DFT results

With GW (G₀W₀@PBEsol), we obtain for rhombohedral Li2HCl (space group R-3m) ([1-100] axis strained uniaxially by +3%) a computed band gap of 5.77 eV.
Calculations on cubic Rb2PtH6 (space group Fm-3m) (same cell size and shape as Cs2PtH6) with GW (G₀W₀@PBE) yield a computed band gap of 6.59 eV.
Calculations on tetragonal MoWO6 (space group P4mm) ([110] axis strained uniaxially by -2.4%) with GGA-PBE (remark: doubtful: the cells may differ in a second way, such as a distortion that only some of them made, so their differences needn't come from the stated change) yield a computed band gap of 0.37 eV.
With LDA, we obtain for In2GaYN4 (space group Pm) a computed band gap of 0.61 eV.
Calculations on tetragonal Li2TaNbO6 (space group I4mm) (-0.75% isotropic strain within the (001) plane) with GW (G₀W₀@PBE) yield a computed band gap of 3.70 eV.
With GGA-PBE, we obtain for orthorhombic CdSeO3 (cadmium selenite) (space group Pnma) (sheared by +2.25% between the [010] and [100] axes) a computed band gap of 2.95 eV.
With GGA-PBEsol, we obtain for KNbO3 (space group Pm-3m) (-2.4% uniaxial strain along [111]) a computed band gap of 1.42 eV.
With r²SCAN, we obtain for YLuSi2O7 (space group C2) (+0.8% uniaxial strain along [001]) a computed band gap of 5.39 eV.